{"compound": "clean NiO(100) surface", "system": "reaction Ni* + 2 Hacac(g) → Ni vacancy holding 2 H + Ni(acac)2(g) at a top Ni atom (originally bonded to 5 O), 1.38 nm² cell", "method": "HSE06-D3(BJ)//r2SCAN+rVV10", "remark": "r2SCAN+rVV10 missed its lab check on which materials etch; another spin state is close in energy", "overall reaction energy per removed atom [eV]": 0.43}
{"compound": "amorphous phosphosilicate with a 1:8 phosphorus-to-silicon atom ratio (represented by Si32P4O74)", "system": "reaction P-O + NH3 → P-NH2 + H-O of one molecule with one P-O bond, lowest found in a search over such bonds", "method": "r2SCAN+rVV10", "remark": "this method missed its lab check on reaction energies; the glass is a bond-switching model", "energy change on reaction, starting from the free gas and the gas-free glass (negative when favoured) [eV]": -0.55}